Formula & Symmetry & Method & Result \\
\hline
C₄H₁₃N₃NiO₆V₂ & P-1, triclinic & r2SCAN+rVV10 & hole mass along an axis tilted 14° from [101] 12 m0; hole effective mass at 19° from the normal to the ac plane 30 m0 \\
BaSb₃ & C2/m, monoclinic & r2SCAN+rVV10 & Ba-5d N(EF) per eV per Ba atom 0.073; Sb-5s N(EF) per eV per Sb atom 0.012; Sb-5p N(EF) per eV per Sb atom 0.12 \\